Calculated properties

transition-state theory on r²SCAN+rVV10 predicts that the reaction Hf(MeCp)2Me(OMe) → Hf(MeCp)2(OMe)* + Me* (Hf(MeCp)2Me(OMe) = methoxo(methyl)bis(methylcyclopentadienyl)hafnium) at a full inhibitor layer of trimethoxy(propyl)silane (bound by Si(nPr)(OMe)3 → SiC5H13O2* + CH2O* + ½ H2; 2.0 per nm²), less one molecule per cell, on bare W(110) surface (1.48 nm² cell, gas at 10 Pa) (remark: not checked against measurements; from a constrained structure, not a true saddle; other bonds change too; the product can fall back, so it assumes a further step that takes 1 s; the reference layer relaxed to a lower form; with estimated vibrations) has a log10 of the net rate per site in s⁻¹ at 150 °C, ignoring competing reactions of -2.8, a log10 of the net rate per site in s⁻¹ at 250 °C, ignoring competing reactions of -2.1 and a log10 of the net rate per site in s⁻¹ at 350 °C, ignoring competing reactions of -2.8.

transition-state theory on HSE06-D3(BJ)//r²SCAN+rVV10 predicts that the reaction [C4H11O3Si]* + Ru(tmm)(CO)3 → [C4H11O3Si]Ru(tmm)(CO)2* + CO (Ru(tmm)(CO)3 = tricarbonyl(trimethylenemethane)ruthenium) at a full inhibitor layer of butyltrihydroxysilane (bound by Si(nBu)(OH)3 → SiC4H11O3* + H*; 2.8 per nm²) on SiOCH, modeled as methylated amorphous SiO2 with 2.8 Si-CH3 and 1.4 OH per nm² (1.45 nm² cell, gas at 10 Pa) (remark: not checked against measurements; an unconfirmed saddle; one patch of a glass that a learned potential made; the slab may have a lower form; with estimated vibrations) has a log10 of the net rate per site in s⁻¹ at 150 °C, ignoring competing reactions of -17.3, a log10 of the net rate per site in s⁻¹ at 250 °C, ignoring competing reactions of -14.1 and a log10 of the net rate per site in s⁻¹ at 350 °C, ignoring competing reactions of -11.9.

transition-state theory on optB88-vdW//r²SCAN+rVV10 predicts that the reaction Mo(NtBu)2(NMe2)2 → Mo(NtBu)2(NMe2)* + NMe2* (Mo(NtBu)2(NMe2)2 = bis(tert-butylimido)bis(dimethylamido)molybdenum) at a full inhibitor layer of ethanol (bound by EtOH → C2H5O* + ½ H2; 5.9 per nm²), less one molecule per cell, on bare Mo(110) surface (1.54 nm² cell, gas at 10 Pa) (remark: not checked against measurements; a lower path may exist; a product has no bond to the surface, and might desorb; from a constrained structure, not a true saddle; the inhibitors move aside, over an unknown barrier; the product can fall back, so it assumes a further step that takes 1 s; the reference layer relaxed to a lower form; with estimated vibrations) has a log10 of the net rate per site in s⁻¹ at 150 °C, ignoring competing reactions of -24.2, a log10 of the net rate per site in s⁻¹ at 250 °C, ignoring competing reactions of -21.0 and a log10 of the net rate per site in s⁻¹ at 350 °C, ignoring competing reactions of -19.0.

transition-state theory on rev-vdW-DF2//r²SCAN+rVV10 gives the reaction [C11H19O2]* + MoCl5 → Cl* + [C11H19O2]MoCl4 at a full inhibitor layer of 2,2,6,6-tetramethyl-3,5-heptanedione (enol) (bound by Hthd + NH2* → C11H19O2* + NH3; 1.7 per nm²) on a-Si3N4 surface bearing 4.3 NH2 groups and 4.3 NH groups per nm² (1.16 nm² cell, gas at 10 Pa) (remark: not checked against measurements; a structure isn't fully relaxed; from a constrained structure, not a true saddle; its edge-sharing tetrahedra may be unusually reactive; its electronic state is in doubt; one patch of a glass that a learned potential made; the final products' energy is unknown; the slab has a lower form; with estimated vibrations) a log10 of the net rate per site in s⁻¹ at 250 °C, ignoring competing reactions of -46.3, a log10 of the net rate per site in s⁻¹ at 400 °C, ignoring competing reactions of -36.4 and a log10 of the net rate per site in s⁻¹ at 550 °C, ignoring competing reactions of -30.1.

transition-state theory on rev-vdW-DF2//r²SCAN+rVV10 gives the reaction Mo(cht)(CO)3 → Mo(cht)(CO)2* + CO (Mo(cht)(CO)3 = tricarbonyl(cycloheptatriene)molybdenum) on a-Al2O3 slab with 7.2 surface OH per nm² (1.11 nm² cell, gas at 10 Pa) (remark: this method missed its lab check on sticking probabilities; one patch of a glass that a learned potential made; the slab has a lower form) a log10 of the net rate per site in s⁻¹ at 150 °C, ignoring competing reactions of -8.1, a log10 of the net rate per site in s⁻¹ at 250 °C, ignoring competing reactions of -7.0, a log10 of the net rate per site in s⁻¹ at 350 °C, ignoring competing reactions of -6.2 and a log10 of the net rate per site in s⁻¹ at 450 °C, ignoring competing reactions of -5.6.

transition-state theory on rev-vdW-DF2//r²SCAN+rVV10 predicts that the reaction [C4H10N]* + HfCl4 → Cl* + [C4H10N]HfCl3 at a full inhibitor layer of butylamine (bound by BuNH2 + OH* → C4H10N* + H2O; 4.2 per nm²), less one molecule per cell, on a-HfO2 slab with 6.7 surface OH per nm² (1.19 nm² cell, gas at 10 Pa) (remark: not checked against measurements; from a constrained structure, not a true saddle; in the adsorbed product the ligand only bridges to the surface; one patch of a glass that a learned potential made; the constraint may raise the top; the products lie above the transition state; with estimated vibrations) has a log10 of the net rate per site in s⁻¹ at 150 °C, ignoring competing reactions of 1.3, a log10 of the net rate per site in s⁻¹ at 250 °C, ignoring competing reactions of 3.5 and a log10 of the net rate per site in s⁻¹ at 350 °C, ignoring competing reactions of 4.0.

transition-state theory on HSE06-D3(BJ)//r²SCAN+rVV10 predicts that the reaction Ge-H* + GeCl4 → Ge-Cl* + GeHCl3 on Ge(100)-(2×1), with one H on each dimer atom (1.28 nm² cell, gas at 10 Pa) (remark: r2SCAN+rVV10 missed its lab check on sticking probabilities; with estimated vibrations) has a log10 of the net rate per site in s⁻¹ at 150 °C, ignoring competing reactions of -8.1, a log10 of the net rate per site in s⁻¹ at 250 °C, ignoring competing reactions of -6.4, a log10 of the net rate per site in s⁻¹ at 350 °C, ignoring competing reactions of -5.3 and a log10 of the net rate per site in s⁻¹ at 450 °C, ignoring competing reactions of -4.4.

transition-state theory on r²SCAN+rVV10 gives the reaction Ru(dmbd)(CO)3 → Ru(dmbd)(CO)2* + CO* (Ru(dmbd)(CO)3 = tricarbonyl(2,3-dimethylbutadiene)ruthenium) at a full inhibitor layer of acetic acid (bound by AcOH → C2H3O2* + ½ H2; 7.6 per nm²) on bare Ru(0001) surface (1.57 nm² cell, gas at 10 Pa) (remark: not checked against measurements; a surface atom is drawn up, over an unknown barrier; from a constrained structure, not a true saddle; other bonds change too; the final products' energy is unknown; the inhibitors move aside, over an unknown barrier; the top may be a constrained point on the way into the layer; with estimated vibrations) a log10 of the net rate per site in s⁻¹ at 150 °C, ignoring competing reactions of -63.8, a log10 of the net rate per site in s⁻¹ at 250 °C, ignoring competing reactions of -52.1 and a log10 of the net rate per site in s⁻¹ at 350 °C, ignoring competing reactions of -44.2.

transition-state theory on rev-vdW-DF2//r²SCAN+rVV10 gives the reaction SiMe2(tBu)(NMe2) → C8H20NSi* + H* (by C-H scission; SiMe2(tBu)(NMe2) = (tert-butyl)(dimethylamino)dimethylsilane) on bare Cu(111) surface (0.88 nm² cell, gas at 10 Pa) (remark: this method missed its lab check on sticking probabilities; assumes that the H is carried off) a log10 of the net rate per site in s⁻¹ at 150 °C, ignoring competing reactions of -3.5, a log10 of the net rate per site in s⁻¹ at 250 °C, ignoring competing reactions of -3.2, a log10 of the net rate per site in s⁻¹ at 350 °C, ignoring competing reactions of -3.0 and a log10 of the net rate per site in s⁻¹ at 450 °C, ignoring competing reactions of -2.7.

transition-state theory on rev-vdW-DF2//r²SCAN+rVV10 predicts that the reaction O-H* + Hf(NMe2)4 → O-Hf(NMe2)3* + HNMe2 (Hf(NMe2)4 = tetrakis(dimethylamido)hafnium) at a full inhibitor layer of aniline (bound by aniline + OH* → C6H6N* + H2O; 2.7 per nm²) on a-TiO2 slab with 4.1 surface OH per nm² (1.46 nm² cell, gas at 10 Pa) (remark: not checked against measurements; a surface atom is drawn up, over an unknown barrier; one patch of a glass that a learned potential made; with estimated vibrations) has a log10 of the net rate per site in s⁻¹ at 150 °C, ignoring competing reactions of 0.7, a log10 of the net rate per site in s⁻¹ at 250 °C, ignoring competing reactions of 1.3 and a log10 of the net rate per site in s⁻¹ at 350 °C, ignoring competing reactions of 0.0.

transition-state theory on r²SCAN+rVV10 predicts that the reaction [C6H6N]* + MoCl5 → Cl* + [C6H6N]MoCl4 at a full inhibitor layer of aniline (bound by aniline → C6H6N* + ½ H2; 4.5 per nm²) on clean (100) surface of TiN (1.78 nm² cell, gas at 10 Pa) (remark: not checked against measurements; from a constrained structure, not a true saddle; in the adsorbed product the ligand only bridges to the surface; its electronic state is in doubt; other bonds change too; the adsorbed precursor is ionized, so this holds only at about one per cell; the top may be a constrained point on the way into the layer; with estimated vibrations) has a log10 of the net rate per site in s⁻¹ at 250 °C, ignoring competing reactions of -7.7, a log10 of the net rate per site in s⁻¹ at 400 °C, ignoring competing reactions of -6.4 and a log10 of the net rate per site in s⁻¹ at 550 °C, ignoring competing reactions of -5.6.

transition-state theory on r²SCAN+rVV10 gives the reaction Ru(EtCp)(NC4H4) → RuC11H13N(H)* (in which the surface's O-H bond parts, with what it took from the surface in brackets; Ru(EtCp)(NC4H4) = (ethylcyclopentadienyl)(pyrrolyl)ruthenium) on a-MoO3 with 4.1 OH/nm² (Mo native oxide model) (1.46 nm² cell, gas at 10 Pa) (remark: this method missed its lab check on sticking probabilities; a higher saddle may lie on the way; no saddle was found; one patch of a glass that a learned potential made; the product can fall back, so it assumes a further step that takes 1 s) a log10 of the net rate per site in s⁻¹ at 150 °C, ignoring competing reactions of 4.2, a log10 of the net rate per site in s⁻¹ at 250 °C, ignoring competing reactions of 1.6, a log10 of the net rate per site in s⁻¹ at 350 °C, ignoring competing reactions of -1.1 and a log10 of the net rate per site in s⁻¹ at 450 °C, ignoring competing reactions of -2.9.

transition-state theory on HSE06-D3(BJ)//r²SCAN+rVV10 gives the reaction O-H* + Ru(tmm)(CO)3 → O-Ru(CO)3(tmm·H)* (Ru(tmm)(CO)3 = tricarbonyl(trimethylenemethane)ruthenium) at a full inhibitor layer of bis(dimethylamino)dimethylsilane (bound by SiMe2(NMe2)2 + H* → SiC4H12N* + C2H7N; 3.1 per nm²), less one molecule per cell, on a-Ta2O5 slab with 4.7 surface OH per nm² (1.27 nm² cell, gas at 10 Pa) (remark: not checked against measurements; from a constrained structure, not a true saddle; one patch of a glass that a learned potential made; the product can fall back, so it assumes a further step that takes 1 s; the slab has a lower form; with estimated vibrations) a log10 of the net rate per site in s⁻¹ at 150 °C, ignoring competing reactions of -11.8, a log10 of the net rate per site in s⁻¹ at 250 °C, ignoring competing reactions of -12.3 and a log10 of the net rate per site in s⁻¹ at 350 °C, ignoring competing reactions of -12.6.

transition-state theory on optB88-vdW//r²SCAN+rVV10 gives the reaction C3H9OSi* + H* → C3H10OSi at a full inhibitor layer of (dimethylamino)trimethylsilane (bound by SiMe3(NMe2) + H* → SiC3H9* + C2H7N; 3.0 per nm²) on hydroxylated m-ZrO2(-111) with 4.5 bridging OH/nm² (1.33 nm² cell) (remark: r2SCAN+rVV10 missed its lab check on layers' densities and losses; the loss may only thin the layer) a log10 of the net rate per site in s⁻¹ at 150 °C, ignoring competing reactions of -4.1, a log10 of the net rate per site in s⁻¹ at 250 °C, ignoring competing reactions of 0.2, a log10 of the net rate per site in s⁻¹ at 350 °C, ignoring competing reactions of 3.2 and a log10 of the net rate per site in s⁻¹ at 450 °C, ignoring competing reactions of 5.2.